Simulation summary

* SrCaSc2O5 (Cmcm): PBE net magnetic moment 0.00 μB/atom
* δ-tungsten carbide: r²SCAN+rVV10 net magnetic moment 0.00 μB/atom
* AlAsO3 (Pnma): r²SCAN+rVV10 net magnetic moment 0.00 μB/atom
* Eu2TaO2N2 (I4/mmm): r²SCAN+rVV10 net magnetic moment 1.86 μB/atom
* RbSrTe4 (P4/nbm): r2SCAN net magnetic moment 0.00 μB/atom
* Ba6Mn2PdTe3O18 (Immm): r²SCAN+U (remark: the magnetic order is undecided) net magnetic moment 0.27 μB/atom
* ZnSrOSe (P6<sub>3</sub>mc, hexagonal): r²SCAN+rVV10 net magnetic moment 0.00 μB/atom
* VRbF<sub>4</sub> (P4/mmm, tetragonal): r²SCAN+U net magnetic moment 0.00 μB/atom
* Fe<sub>5</sub>Cr<sub>3</sub>Ge<sub>3</sub> (P3m1, trigonal): PBE net magnetic moment 0.11 μB/atom
* lithium orthoborate (R3m, rhombohedral): r2SCAN net magnetic moment 0.00 μB/atom
* tetrafluorosilane (P4<sub>2</sub>/nmc, tetragonal): r²SCAN+rVV10 net magnetic moment 0.00 μB/atom
* RhSmGe (Pnma, orthorhombic): PBE (remark: 4f moments left out) net magnetic moment 0.00 μB/atom
* YbBe2As2 (P-3m1): r2SCAN net magnetic moment 0.00 μB/atom
* Pt<sub>3</sub>BaGe (P4/nmm, tetragonal): r2SCAN net magnetic moment 0.00 μB/atom
* Bi<sub>2</sub>Au<sub>3</sub>K<sub>3</sub> (Cmce, orthorhombic): r²SCAN+rVV10 net magnetic moment 0.00 μB/atom
* H<sub>4</sub>P<sub>2</sub>O<sub>7</sub> (P1, triclinic): r²SCAN+rVV10 net magnetic moment 0.00 μB/atom
* ZnGe5As2 (P2): r²SCAN+rVV10 net magnetic moment 0.00 μB/atom
* Fe<sub>2</sub>GeSe<sub>4</sub> (P-42m, tetragonal): r2SCAN net magnetic moment 0.00 μB/atom
* MoPdCsF<sub>6</sub> (Imma, orthorhombic): r²SCAN+U net magnetic moment 0.11 μB/atom
* Ni<sub>2</sub>Mn<sub>2</sub>GeSe (P-4m2, tetragonal): r2SCAN net magnetic moment 1.35 μB/atom
* SrMgSiS4 (I-4): HSEsol net magnetic moment 0.00 μB/atom
* andradite garnet Fe<sub>2</sub>Ca<sub>3</sub>Si<sub>3</sub>O<sub>12</sub>: r2SCAN net magnetic moment 0.00 μB/atom
* Bi3TaO7 (P-1): r2SCAN net magnetic moment 0.00 μB/atom
* K6HgCl8 (Fm-3m): r²SCAN+rVV10 net magnetic moment 0.00 μB/atom
* Zr4MoSi3 (I4/mcm): r2SCAN net magnetic moment 0.00 μB/atom
* CdFeTi<sub>4</sub> (P4/mmm, tetragonal): r2SCAN net magnetic moment 0.00 μB/atom
* InBa<sub>3</sub>O<sub>4</sub>F (P-43m, cubic): r2SCAN net magnetic moment 0.00 μB/atom
* YLiSiSe<sub>4</sub> (P2<sub>1</sub>, monoclinic): r²SCAN+rVV10 net magnetic moment 0.00 μB/atom
* RbNaLi$_{4}$Sb$_{2}$ (R-3m, #166): r2SCAN net magnetic moment 0.00 μB/atom
* InGd (P4/mmm, tetragonal): r2SCAN net magnetic moment 0.00 μB/atom
* CsFeNbSe4 (I-4): r2SCAN net magnetic moment 0.00 μB/atom
* Os<sub>3</sub>Hf<sub>4</sub>Li<sub>4</sub> (I4/mmm, tetragonal): r2SCAN net magnetic moment 0.00 μB/atom